baddeleyite-type HfO₂, complex of a zirconium dopant on a hafnium site and a calcium dopant on a hafnium site (Zr_Hf–Ca_Hf) by hybrid DFT (HSE06) (remark: shallow levels aren't counted) -> most negative stable charge state -2 e